crystal  symmetry  case  theory  remark  substitution energy [eV]
ZrTiSe3Te  No. 6  As atom occupying a Te lattice site (AsTe) (next to 2 Ti and 1 Zr), 1 out of 4  optB88-vdW  doubtful: it includes the strain energy of another functional's geometry  0.89
AlB2-type manganese diboride  No. 191  Li atom occupying a Mn lattice site (LiMn), 1 out of 8  SevenNet-0 (machine-learned potential)  not the ground state  -0.50
Y4C2Te  No. 11  I atom occupying a Te lattice site (ITe), 1 out of 4  DFT (PBEsol)  -  0.88
IrGe4  P3121  Sb substituting for Ir, 1 in 6  r2SCAN meta-GGA  -  3.77
ScPt2Ag  No. 139  Li atom occupying an Ag lattice site (LiAg), 1 out of 8  HSE06 hybrid DFT  -  -0.74
Sr2MgPt2Sn3  Cm  Cd substituting for Sn (site 3 of 3), 1 in 12  DFT (PBEsol)  -  0.71
L12 TiCo3  Pm-3m  Sb substituting for Co, 1 in 24  SOGGA11  doubtful: it includes the strain energy of another functional's geometry  0.05
Sn4S3Se3Te2  No. 6  As atom occupying a S lattice site (AsS) (site 3 of 3), 1 out of 6  rVV10  -  1.02
A7 elemental antimony  -  Pt on a lattice site (PtSb), 1 out of 32  HSE06 hybrid DFT  -  -0.03
K2Zn3O4  No. 15  F atom occupying an O lattice site (FO) (site 1 of 2), 1 out of 16  r2SCAN meta-GGA  -  0.14
InGa4N5  Imm2  Si substituting for N (next to 2 Ga and 2 In), 1 in 15  r2SCAN meta-GGA  -  4.67
Mg5Au3  P63/mcm  Cd substituting for Mg (8-fold site), 1 in 20  LAK  doubtful: it includes the strain energy of another functional's geometry  0.54
TiNb6Ga  Amm2  Si substituting for Ga, 1 in 4  DFT (PBEsol)  -  -0.33
Sc3InS6  R3  Sb substituting for S (site 2 of 2), 1 in 24  HSE06 hybrid DFT  -  3.30
Zn3Ta2O8  C2/c  Sb substituting for Zn (site 2 of 2), 1 in 6  r2SCAN+D3(BJ)-ATM  doubtful: it includes the strain energy of another functional's geometry  3.67
Hf3Zr4N7  No. 146  S atom occupying a N lattice site (SN) (site 2 of 3), 1 out of 14  OFR2  doubtful: it includes the strain energy of another functional's geometry  2.59
BaYMn4P4  P4/mmm  Sb substituting for P (4-fold site), 1 in 16  PET-OMat-S (machine-learned potential)  -  1.64
V7Pd  No. 139  Au atom occupying a Pd lattice site (Au(Pd)), 1 out of 4  HSE06 hybrid DFT  -  0.59
La2Ir4InGa3  No. 115  Pb atom occupying an In lattice site (PbIn), 1 out of 4  optPBE-vdW  doubtful: it includes the strain energy of another functional's geometry  0.80
chalcopyrite CGSe  -  Au atom occupying a Cu lattice site (AuCu), 1 out of 10  optB88-vdW  doubtful: it includes the strain energy of another functional's geometry  0.80
Ti5Si4  No. 92  Zr atom occupying a Ti lattice site (ZrTi) (14-fold site), 1 out of 20  r2SCAN+SOC  doubtful: it includes the strain energy of another functional's geometry  0.54
AgIn5  No. 140  Pb atom occupying an In lattice site (PbIn) (9-fold site), 1 out of 20  GAM  doubtful: it includes the strain energy of another functional's geometry  -0.02
In4Ga3AlSb8  No. 6  Hg atom occupying a Ga lattice site (HgGa) (site 1 of 3), 1 out of 6  r2SCAN+D3(BJ)+SOC  doubtful: it includes the strain energy of another functional's geometry  0.67
Sn2Te3  R-3m  Br substituting for Te (3-fold site), 1 in 21  DFT-LDA  doubtful: it includes the strain energy of another functional's geometry  -1.14